V2GaO5 in P-1, (001) surface plane, outermost layer a half layer of O, subsurface 2 O and GaVO2; r2SCAN; site-projected magnetic moment of the outermost V atoms 0.99 μB
Mn2LaSi2B in P4/mmm, (100) surface plane, outermost layer a half layer of MnSi2, subsurface LaMnB; r2SCAN; site-projected magnetic moment of the outermost Mn atoms 2.83 μB
pentatitanium trisilicide in I4/mcm, (001) surface plane, outermost layer a half layer of Si, subsurface 2 Ti; r2SCAN; site-projected magnetic moment of the outermost Ti atoms 0.48 μB
Mn2NbP12 in C2/c, (10-1) surface plane, outermost layer P, subsurface 3 P; r2SCAN; site-projected magnetic moment of the outermost Nb atoms 0.08 μB
Al3FeZn2O8 in R-3m, (01-12) surface plane, outermost layer a half layer of Al2O4, subsurface Zn; r²SCAN+U; site-projected magnetic moment of the outermost Fe atoms 3.88 μB
CuMg4O5 in I4/mmm, (101) surface, ending in half a plane of Cu over O; r2SCAN; site-projected magnetic moment of the outermost Cu atoms 0.08 μB
olivine Mn2GeS4, (100) surface plane, outermost layer Mn, subsurface 2 S; r2SCAN; site-projected magnetic moment of the outermost Mn atoms 4.00 μB
CrH2 in I4/mmm, (110) surface, ending in half a plane of H over Cr; r2SCAN; site-projected magnetic moment of the outermost Cr atoms 2.52 μB
spinel nickel germanate, (100) surface plane, outermost layer a half layer of Ni2O4, subsurface Ge; r²SCAN+U; site-projected magnetic moment of the outermost Ni atoms 1.53 μB
InCu2Gd2 in P4/mbm, (201) surface plane, outermost layer Cu, subsurface Gd; r2SCAN; site-projected magnetic moment of the outermost Gd atoms 7.21 μB
BaFe2P4O14 in P-1, (100) surface plane, outermost layer O, subsurface a half layer of Ba and P; r²SCAN+U; site-projected magnetic moment of the outermost Fe atoms 3.95 μB
V7Ge in I4/mmm, (101) surface plane, outermost layer a half layer of Ge, subsurface V; r2SCAN; site-projected magnetic moment of the outermost V atoms 1.77 μB